* TaNbPt<sub>2</sub>Pd<sub>8</sub> [C2/m, No. 12]: HISS average volume per atom 15.1 Å^3/atom
* In<sub>3</sub>AlP<sub>3</sub>As [Amm2, No. 38]: SevenNet-0 (machine-learned potential) average volume per atom 25.6 Å^3/atom
* Y<sub>3</sub>GaN [Pm-3m, No. 221], uniaxial strain ε = +0.8% along [001]: r2SCAN+SOC average volume per atom 21.4 Å^3/atom
* AgGe [Cmcm]: HISS+SOC average volume per atom 18.3 Å^3/atom
* HfPdPtAu [F222, No. 22]: hybrid DFT (HSE06) average volume per atom 16.6 Å^3/atom
* zinc-blende MgSe: DFT (LDA) average volume per atom 25.3 Å^3/atom
* Ba<sub>2</sub>CuZn [R3m, No. 160], at 4.5 GPa: DFT (r2SCAN) average volume per atom 27.7 Å^3/atom
* LaAgAl<sub>6</sub> [P4/mmm, No. 123]: PET-OMat-S (machine-learned potential) average volume per atom 20.5 Å^3/atom
* Ag2ZnSiS2TeSe [Cm]: hybrid DFT (HSE06) average volume per atom 24.0 Å^3/atom
* ZrSc [Pmma, No. 51], superlattice with a 1 + 1 repeat: TM average volume per atom 23.4 Å^3/atom
* BeZnGe<sub>2</sub>As<sub>4</sub> [I-4, No. 82]: DFT-PBEsol average volume per atom 20.9 Å^3/atom
* TiZn3Ga3 [R-3m]: DFT-PBEsol average volume per atom 16.2 Å^3/atom